LaTaGe, (100) thin film, ~8 Å thick, indexed on the ordered crystal's axes, outermost La replaced by Ce by HISS -> calculated energy gap 0.00 eV
AgCuNiSn (R-3m, no. 166) by hybrid DFT (HSE06) -> calculated energy gap 0.00 eV
Ti₃TaW₄ (Cmm2, no. 35) by optB88-vdW -> calculated energy gap 0.00 eV
Ti₃Pt₃Ge₂Si (P-62m, no. 189) by hybrid DFT (HSE06) -> calculated energy gap 0.00 eV